DFT results

We ran DFT-r2SCAN on BaMg11Au (C2/m) and found that its formation energy per atom is -0.15 eV per atom.
When SrScPt2 (R-3m) is calculated with DFT-r2SCAN, the formation energy per atom is -1.00 eV per atom.
We ran r2SCAN+rVV10 on HgIrBr6 (C2/m) and found that its formation energy per atom is -0.34 eV per atom.
When RaYCuSe3 (Cmcm) is calculated with r2SCAN+rVV10, the formation energy per atom is -1.82 eV per atom.
We ran DFT-r2SCAN on Al2GeSe4 (Cccm) and found that its formation energy per atom is -0.67 eV per atom.
When Zr4GeAs (P4/mcc) is calculated with DFT-r2SCAN, the formation energy per atom is -0.91 eV per atom.
When MgPd5 (Cmmm) is calculated with DFT-r2SCAN, the formation energy per atom is -0.33 eV per atom.
We ran r2SCAN+U on LiV4O10 (P1) and found that its formation energy per atom is -2.33 eV per atom.
When CaZn5 (Cmcm) is calculated with DFT-r2SCAN, the formation energy per atom is -0.24 eV per atom. Experimentally, CaZn5 (hexagonal, P6/mmm) has a formation enthalpy of -33 kcal/mol (298 K).
We ran r2SCAN+rVV10 on Ag5Br4F2 (C2/m) and found that its formation energy per atom is -0.61 eV per atom.
We ran r2SCAN+U on K11Mn4O16 (I-42m) and found that its formation energy per atom is -1.78 eV per atom.
When delta-plutonium is calculated with DFT-r2SCAN, the formation energy per atom is 0.00 eV per atom.